First-principles data

Ti<sub>3</sub>Ge [I-4] was studied in GGA-PBEsol, where its crystallographic density D<sub>x</sub> equals 5.52 g/cc and its N(E<sub>F</sub>) equals 1.20 per eV per atom.
L12 Rh<sub>3</sub>Nb was studied in r²SCAN+rVV10, where its crystallographic density D<sub>x</sub> equals 11.64 g/cc, its energy relative to the most stable decomposition products equals 7 meV atom⁻¹, its crystal binding energy relative to isolated atoms equals 6.64 eV atom⁻¹ and its N(E<sub>F</sub>) equals 0.49 per eV per atom.